First-principles data

Fe₃N in P6₃22, #182, (112̄0) in-plane biaxial strain of +2% / MACE-MPA-0 (machine-learned potential) / strain-induced change in total energy: 6.963 meV atom⁻¹ / mean in-plane normal stress in the tension-positive convention: 5.277 GPa
Au₄Cr in I4/m, #87, under uniaxial strain of +0.5% in the [100] direction / MACE-MPA-0 (machine-learned potential) / strain-induced change in total energy: 0.098 meV atom⁻¹ / uniaxial stress σ (positive in tension): 0.360 GPa